DFT results

| Crystal | Case | Method | Remark | Minimum log10 ratio of the uptake rate on Ru(0001) to that on SiO2 at 250 °C | Minimum log10 ratio of the uptake rate on Ru(0001) to that on SiO2 at 350 °C | Upper bound of log_10(r_Ru(0001)/r_SiO2), r = uptake rate, at 250 °C | Upper bound of log_10(r_Ru(0001)/r_SiO2), r = uptake rate, at 350 °C |
|---|---|---|---|---|---|---|---|
| bare Ru(0001) as against amorphous SiO2 with 4.1 × 10¹⁴ OH/cm² | initial uptake of tricarbonyl(trimethylenemethane)ruthenium after the inhibitor aniline (100 Pa; a layer with a one-molecule gap in each cell wherever it stays), precursor gas at 10 Pa | transition-state theory on r2SCAN+rVV10 (no better than guessing on published processes) | this method missed its lab check on sticking probabilities; first steps on ideal surfaces, not a film's selectivity; one patch of a glass that a learned potential made; the limits are for a further step that takes 1 s or no time; the reference surface relaxed to a lower form; the slab has a lower form; this approach missed its lab check on selectivity; uptake on Ru(0001) may be too high | 7.3 | 7.0 | 8.8 | 10.3 |